DFT results

O diffusion along the (10-13)[1-210] symmetric tilt grain boundary in hcp Ru
functional: DFT-r2SCAN
remark: this method missed its lab check
O interstitial migration barrier along [1-210]: 0.60 eV
O interstitial migration barrier along [30-3-2]: 2.05 eV

alpha-quartz O<sub>2</sub>Si (P3<sub>2</sub>21), C-Zr pair (CSi–ZrSi), charge 0, atom: Zr with 4 O at 1.93 to 1.97 Å, part of the defect
functional: HSE06 ΔSCF on r2SCAN geometries
remark: such values missed their lab check, which had only other elements
Zr 3d core-level shift with respect to Zr_Si in the 0 charge state: 0.20 eV

otherwise H-passivated Si(001)-2×1 surface with rebonded SB steps, reaction CH3* + H* → CH4(g) (recombinative desorption) at the two atoms of the upper terrace's last dimer (Si-CH3 and Ge-H), 4.73 nm² slab cell
functional: HSE06-D3(BJ)//r2SCAN+rVV10 with a ωB97M-V cluster correction
remark: not checked against measurements
energy change of reaction, final state = separated products: 1.69 eV
ΔE<sub>r</sub> to the adsorbed product state, prior to desorption: 1.50 eV
desorption energy of the gaseous product: 0.19 eV

the gas-phase oxidative addition Ru(dmbd)(CO)2 + HCl → RuH(dmbd)Cl(CO)2, dmbd: 2,3-dimethylbutadiene
functional: r2SCAN-D4//ωB97X-D3(BJ)
remark: the same calculation in ωB97M-V missed its lab check on activation energies; part of the path wasn't followed, so the barrier may be higher; one step's saddle wasn't found in DFT
H(TS) − ΣH(isolated starting reactants) at 298 K for step 2 of 2 on the singlet path: -37.0 kJ mol⁻¹

Ge(111) surface covered with adsorbed hydrogen, reaction SiH2Cl2(g) + H* → SiHCl2* + H2(g) (exchange with a surface group; the two bonds swap partners) at a surface Ge atom, 1.25 nm² slab cell
functional: r2SCAN+rVV10
ZPE correction to the activation barrier, relative to the adsorbed state: -0.06 eV
zero-point energy correction to the transition-state energy relative to the separated reactants: -0.05 eV
zero-point correction to E<sub>ads</sub> before reaction: 0.01 eV
ZPE correction to the reaction energy, separated reactants → separated products: -0.13 eV

reaction cyclo[CCH2CHCHCHCHCHCH]* → CH2CCHCHCHCHCHCH* on Al-terminated θ-CuAl2(001)
functional: r2SCAN+rVV10//rev-vdW-DF2
remark: the same calculation in rev-vdW-DF2 missed its lab check
transition-state energy relative to the adsorbed reactant: 0.99 eV

the reaction Si2H6* → 2 SiH3* on Ni/Si-terminated NiSi(111) precovered with 2.6 Si per nm², 1.16 nm² cell
functional: rev-vdW-DF2
remark: this method missed its lab check on clean surfaces' barriers; it binds differently on the clean surface
coverage-induced shift of the transition-state energy from its clean-surface value, both relative to the gas phase: 0.20 eV

tetragonal (P42/nmc) phase of ZrO<sub>2</sub> doped with Ga on 12.5% of cation sites, with 3.12% of the O sites vacant for charge compensation, Zr<sub>28</sub>Ga<sub>4</sub>O<sub>62</sub> SQS supercell, one configuration, matched to the polar phase's (001) plane at 0% biaxial strain, own lowest-energy orientation
functional: r2SCAN+rVV10
remark: the tetragonal cell is distorted, and is tetragonal only on average
crystal density: 5.895 g/cm³
effective polar phonon frequency ω<sub>eff</sub>: 259 cm^-1

the gas-phase dissociation GaHMe2⁻ → GaHMe + CH3⁻
functional: ωB97M-V//ωB97X-D3(BJ)
remark: not checked against measurements; the ion is at best metastable
energy of dissociation at 0 K: 3.08 eV

CoCp(CO)2 adsorbed on bare W(110), molecularly adsorbed at 0.88 per nm²
functional: rev-vdW-DF2
remark: the same calculation in r2SCAN+rVV10 missed its lab check; at best metastable, as a reacted form is lower in r2SCAN+rVV10
adsorption energy, defined as E(adsorbate/surface) − E(surface) − E(free adsorbate): -4.15 eV

decomposition of surface-bound CH<sub>3</sub>C to surface-bound CH<sub>2</sub>C and hydrogen adatom on Rh(111)
functional: rev-vdW-DF2
C-H separation at the saddle point for the dissociating bond: 1.61 Å
magnitude of the TS imaginary frequency with the slab atoms held fixed: 866 cm^-1
net atomic Bader charges summed over the adsorbate in the transition state: -0.23 e
ΔZPE‡ (forward): -0.13 eV

Si (Fd-3m), in hydrostatic tension
functional: DFT-r2SCAN
dilatation (V − V<sub>0</sub>)/V<sub>0</sub> at mean linear strain ε<sub>m</sub> = 0.8%: 2.4 %
dilatation (V − V<sub>0</sub>)/V<sub>0</sub> at mean linear strain ε<sub>m</sub> = 2%: 6.1 %
dilatation (V − V<sub>0</sub>)/V<sub>0</sub> at mean linear strain ε<sub>m</sub> = 4%: 12.5 %
dilatation (V − V<sub>0</sub>)/V<sub>0</sub> at mean linear strain ε<sub>m</sub> = 6%: 19.1 %
dilatation (V − V<sub>0</sub>)/V<sub>0</sub> at mean linear strain ε<sub>m</sub> = 8%: 26.0 %
dilatation (V − V<sub>0</sub>)/V<sub>0</sub> at mean linear strain ε<sub>m</sub> = 10%: 33.1 %

the gas-phase dissociative ionization e⁻ + tBuF → CH3CFCH3 + CH3⁺ + 2 e⁻, parent molecule: tert-butyl fluoride
functional: B2GP-PLYP-D3(BJ)//ωB97X-D3(BJ)
remark: this method's mean absolute error is over its lab check's limit
thermodynamic energy threshold E<sub>thr</sub> at 0 K: 13.48 eV

OH on an outer site of N in free-standing monolayer MoSi2N4
functional: rev-vdW-DF2
stable charge state at midgap Fermi level: 0.00 e

am-In<sub>2</sub>O<sub>3</sub>, O atom (bonded to 3 In at 2.10 to 2.26 Å), non-defective cell, melt-quench realization 2
functional: HSE06 on r2SCAN geometries
remark: such values missed their lab check; a learned potential made the glass
¹⁷O C_Q: 5.96 MHz

(V, N)-codoped HfO<sub>2</sub> in the antipolar Pbca structure (3.12% cation and 1.56% anion substitution, respectively), no applied stress, one SQS realization with cell contents Hf<sub>31</sub>VO<sub>63</sub>N
functional: DFT-r2SCAN
remark: not checked against measurements
shortest lattice parameter of the pseudocubic cell: 4.996 Å
intermediate edge length of the pseudocubic cell: 5.056 Å
long-axis lattice parameter of the pseudocubic cell: 5.222 Å

amorphous InGaZnO4, O atom (bonded to 2 In and 2 Zn; 3.78 Å from the defect) at an O vacancy holding one H (charge +1; as H on metal; the missing O was bonded to 1 In, 1 Ga and 1 Zn; nearest metals Ga at 2.0 Å, In at 2.3 Å, Zn at 2.5 Å, Ga at 2.8 Å and Ga at 3.2 Å)
functional: DFT-r2SCAN
remark: such values missed their lab check; a learned potential made the glass
¹⁷O C_Q: -1.84 MHz
electric field gradient asymmetry parameter: 0.78

the gas-phase dissociative ionization e⁻ + i-C3F7 → CF3CF⁺ + CF3 + 2 e⁻, parent molecule: heptafluoroisopropyl radical
functional: PBE0-D3(BJ)//ωB97X-D3(BJ)
remark: not checked against measurements
thermodynamic energy threshold E<sub>thr</sub> at 0 K: 14.04 eV

a-SiN:H with 20 at.% H (Si<sub>44</sub>N<sub>62</sub>H<sub>26</sub> model), reaction Si-H + CH3OH → Si-OCH3 + H2 of one molecule with one Si-H bond, at one 1.47 Å bond picked as typical, with the attacked Si bonded to H at 1.47, N at 1.70, N at 1.73 and N at 1.78 Å, and the leaving H to 1 Si, with the molecule beside it, before it reacts
functional: r2SCAN+rVV10
remark: the glass is a bond-switching model
Bader charge on the attacked Si atom: 2.99 e
Bader charge q(H) of the leaving atom: -0.66 e
net Bader charge on the reacting molecule's O: -1.25 e
Bader charge on the transferred H atom: 0.65 e

surface step TaF<sub>5</sub>* + AlI<sub>2</sub>* → TaF<sub>4</sub>* + AlFI<sub>2</sub>* on the aluminum-terminated (110) face of Al<sub>3</sub>Ta
functional: r2SCAN+rVV10//rev-vdW-DF2
remark: this method puts whole depositions too far uphill
energy of reaction with all species adsorbed separately: -0.77 eV

the gas-phase dissociative ionization e⁻ + SiMe(OH) → SiMe⁺ + OH + 2 e⁻
functional: B2GP-PLYP-D3(BJ)//ωB97X-D3(BJ)
remark: not checked against measurements
thermodynamic energy threshold E<sub>thr</sub> at 0 K: 12.15 eV

the gas-phase ion-pair formation e⁻ + TiCl2(NEtMe) → TiCl(NEtMe)⁺ + Cl⁻ + e⁻
functional: B2GP-PLYP-D3(BJ)//ωB97X-D3(BJ)
remark: not checked against measurements
thermodynamic energy threshold E<sub>thr</sub> at 0 K: 7.65 eV

AlRu (Pm-3m), free-standing [111] nanowire (d = 0.44 nm), Al<sub>3</sub>Ru<sub>3</sub> per period, 6 atoms in total
functional: DFT-r2SCAN
remark: magnetic here, unlike the bulk, perhaps spuriously
mean bond-length relaxation (d<sub>relaxed</sub> − d<sub>ideal</sub>)/d<sub>ideal</sub> from the ideal cut: -1.9 %
maximum internuclear distance across the wire: 2.8 Å

CH<sub>2</sub>C(CH<sub>2</sub>)OH on the (111) surface of iridium
functional: rev-vdW-DF2
smallest bond length between C of the adsorbate and Ir of the surface: 2.18 Å
maximum C-H bond length within the adsorbate: 1.10 Å
C–C bond length in the adsorbate: 1.44 Å
d_C–O of the adsorbed species: 1.35 Å
d_O–H of the adsorbed species: 0.98 Å

rock-salt MgO with 2 Be for Mg in 16 formula units, one quasi-random cell, (111) film clamped to the lattice of NbN, space group P1
functional: DFT-PBEsol
remark: not checked against measurements
deformation energy vs. the unstressed lattice: 71.9 meV per formula unit
average biaxial stress (+ tensile, − compressive): 12.5 GPa
biaxial strain ε (ε > 0 for tension): 4.58 %

the gas-phase dissociative ionization e⁻ + GaF(OH) → Ga(OH) + F⁺ + 2 e⁻
functional: r2SCAN-D4//ωB97X-D3(BJ)
remark: not checked against measurements
thermodynamic energy threshold E<sub>thr</sub> at 0 K: 20.92 eV

AlPd<sub>2</sub>Y (P6<sub>3</sub>/mmc), r2SCAN-optimized geometry
functional: r2SCAN+SOC + Boltzmann transport with a constant relaxation time
remark: the same calculation in r2SCAN missed its lab check on Hall coefficients for a constant mean free path; the mean Hall coefficient's sign depends on the scattering that is assumed
weak-field ordinary Hall coefficient at 295 K with the magnetic field along the a axis: 0.262 ×10⁻¹⁰ m³/C
ordinary part of the weak-field Hall coefficient at 295 K for H//c (R<sub>H</sub> < 0 if electron-like): 0.461 ×10⁻¹⁰ m³/C
ordinary R<sub>H</sub> at 295 K (low-field limit, directional average, negative if electron-like): 0.328 ×10⁻¹⁰ m³/C

free pair of neutral potassium and strontium atoms, sign convention: + for a positive Sr end, state: lowest found
functional: scalar-relativistic r2SCAN
electric dipole moment μ(r = 3.25 Å): -1.24 D
electric dipole moment μ(r = 3.5 Å): -1.64 D
electric dipole moment μ(r = 3.75 Å): -1.91 D
electric dipole moment μ(r = 4 Å): -2.09 D

adlayer of dmap on Cu(111), 1.41 nm² cell, dmap: 1-dimethylamino-2-propoxide
functional: RPBE//rev-vdW-DF2
remark: not checked against measurements; the surface itself rearranges; a forced packing, past saturation
E<sub>form</sub> per adsorbate (average), coverage 5.7 nm⁻², gas-phase references CH<sub>4</sub>, H<sub>2</sub>O, NH<sub>3</sub> and H<sub>2</sub>: 8.77 eV

amorphous Si3N4 with 4.3 NH2 and 4.3 NH per nm², reaction W(CO)6 → W(CO)5* + CO, 1.16 nm² cell
functional: HSE06-D3(BJ)//r2SCAN+rVV10
remark: not checked against measurements; its edge-sharing tetrahedra may be unusually reactive; one patch of a glass that a learned potential made; the slab has a lower form
energy of the adsorbed products relative to the separated reactants: -0.50 eV
net reaction energy with reactants and products at infinite separation: -0.14 eV
desorption energy of the gaseous by-product: 0.36 eV

HfZrO4 (Pc), Si on Hf's site next to interstitial O, an ordered alloy, in its lowest form at each charge
functional: DFT-r2SCAN
remark: not checked against measurements
(0/−2) transition level above the valence band: 1.39 eV
d(E<sub>T</sub> − E<sub>V</sub>)/dp, 0/-2 level: 11 meV/GPa
pressure derivative of the (0/-2) level depth below the conduction-band minimum: 2 meV/GPa

monoclinic HfO<sub>2</sub>, P substituting for Hf (PHf), charge 0, spin 1/2, about C1 symmetry, nucleus: O with 3 Hf at 2.08 to 2.14 Å, 2.8 Å from the atom with the most spin
functional: DFT-HSE06
remark: this charge is never the stable one
¹⁷O principal hyperfine coupling constant (smallest in magnitude): -18.6 MHz
principal component of A(¹⁷O) with the second-largest magnitude: -18.7 MHz
largest-magnitude principal value of the ¹⁷O hyperfine tensor: -38.6 MHz
core-polarization contribution to the ¹⁷O isotropic hyperfine coupling constant: 5.09 MHz